Calculated properties

At the DFT-r2SCAN level, La2IrPt3Sb4 (space group #115) shows a real part of the dielectric constant at a wavelength of 633 nm of 1.2 and an imaginary permittivity ε″ at 633 nm of 16.

According to DFT-r2SCAN, Pd5Zn2Al (space group #139) has a real part of the dielectric constant at a wavelength of 633 nm of -8.6 and an imaginary permittivity ε″ at 633 nm of 22.

At the DFT-r2SCAN level, Sr2Ag4SnGe3 (space group #115) shows a real part of the dielectric constant at a wavelength of 633 nm of -6.6 and an imaginary permittivity ε″ at 633 nm of 6.5.

According to DFT-r2SCAN, body-centered cubic niobium has a real part of the dielectric constant at a wavelength of 633 nm of -1.7 and an imaginary permittivity ε″ at 633 nm of 18.

According to DFT-r2SCAN, CePtSi2 (space group Cmcm) has a real part of the dielectric constant at a wavelength of 633 nm of 1.4 and an imaginary permittivity ε″ at 633 nm of 17.

At the DFT-r2SCAN level, Ti4PdAl (space group #123) shows a real part of the dielectric constant at a wavelength of 633 nm of -5.7 and an imaginary permittivity ε″ at 633 nm of 27.

At the DFT-r2SCAN level, YScPt (space group #189) shows a real part of the dielectric constant at a wavelength of 633 nm of -0.02 and an imaginary permittivity ε″ at 633 nm of 14.

According to DFT-r2SCAN, Y3Pd2Si4 (space group #12) has a real part of the dielectric constant at a wavelength of 633 nm of -2.3 and an imaginary permittivity ε″ at 633 nm of 13.